{"formula": "Ag2ScY3", "sg": "P4/mmm", "case": "(110) facet, d_slab = 10.0 Å", "xc": "r²SCAN", "density of states within about 0.2 eV of the Fermi energy [states/eV per atom]": 1.053}
{"formula": "Co4IrRu", "sg": "Amm2", "case": "(010) facet, d_slab = 5.2 Å", "xc": "HSE06", "density of states within about 0.2 eV of the Fermi energy [states/eV per atom]": 0.246, "spin polarisation in the vicinity of the Fermi level [%]": 5.07, "highest spin moment of any atom [μB]": 2.247}
{"formula": "Zn4Ca3", "sg": "Immm", "case": "(010) facet, d_slab = 8.8 Å", "xc": "r²SCAN", "density of states within about 0.2 eV of the Fermi energy [states/eV per atom]": 0.785}
{"formula": "Pt6Y2Si", "sg": "C2/m", "case": "(110) facet, d_slab = 9.5 Å", "xc": "r²SCAN+SOC", "density of states within about 0.2 eV of the Fermi energy [states/eV per atom]": 0.461}
{"formula": "AlCuPt", "sg": "F-43m", "case": "(110) facet, d_slab = 8.2 Å", "xc": "PBEsol", "density of states within about 0.2 eV of the Fermi energy [states/eV per atom]": 0.384}
{"formula": "LaO2", "sg": "P-1", "case": "(010) facet, d_slab = 12.7 Å", "xc": "PBEsol", "density of states within about 0.2 eV of the Fermi energy [states/eV per atom]": 0.668}
{"formula": "NpN", "sg": "Fm-3m", "case": "(001) surface, 4.8 Å film", "xc": "PBEsol+SOC", "density of states within about 0.2 eV of the Fermi energy [states/eV per atom]": 2.178, "highest spin moment of any atom [μB]": 3.196, "maximum on-site orbital magnetic moment (absolute value) [μB]": 2.979}
{"formula": "ZrCd", "sg": "P4/nmm", "xc": "PBEsol", "density of states within about 0.2 eV of the Fermi energy [states/eV per atom]": 0.693, "average electron speed at the Fermi level [10⁵ m/s]": 4.053}
{"formula": "HfTiSi4", "sg": "F222", "case": "(110) surface, 6.3 Å film", "xc": "LDA", "density of states within about 0.2 eV of the Fermi energy [states/eV per atom]": 0.560}
{"formula": "Ni2La3N3P2", "sg": "I4/mmm", "case": "(100) facet, d_slab = 7.5 Å", "xc": "HSE06", "density of states within about 0.2 eV of the Fermi energy [states/eV per atom]": 0.316}
{"formula": "Ni5Ge", "sg": "Cmmm", "xc": "HSE06", "density of states within about 0.2 eV of the Fermi energy [states/eV per atom]": 0.257, "spin polarisation in the vicinity of the Fermi level [%]": 0.33, "highest spin moment of any atom [μB]": 0.841}
{"formula": "Al2GaRu3", "sg": "Cmmm", "case": "(010) facet, d_slab = 6.3 Å", "xc": "HSE06", "density of states within about 0.2 eV of the Fermi energy [states/eV per atom]": 0.541}
{"formula": "MnP-type RhSb", "case": "(001) facet, d_slab = 12.6 Å", "xc": "LDA", "density of states within about 0.2 eV of the Fermi energy [states/eV per atom]": 0.442}
{"formula": "NiFe2", "sg": "Pnma", "case": "(001) facet, d_slab = 11.3 Å", "xc": "r²SCAN", "density of states within about 0.2 eV of the Fermi energy [states/eV per atom]": 0.792, "spin polarisation in the vicinity of the Fermi level [%]": -65.31, "highest spin moment of any atom [μB]": 3.143}
{"formula": "B2 CdLu", "case": "(110) facet, d_slab = 7.7 Å", "xc": "PBEsol", "density of states within about 0.2 eV of the Fermi energy [states/eV per atom]": 0.930}
{"formula": "NiCo5Ru", "sg": "R3m", "case": "(11-20) facet, d_slab = 6.3 Å", "xc": "r²SCAN", "density of states within about 0.2 eV of the Fermi energy [states/eV per atom]": 0.948, "spin polarisation in the vicinity of the Fermi level [%]": -56.91, "highest spin moment of any atom [μB]": 2.104}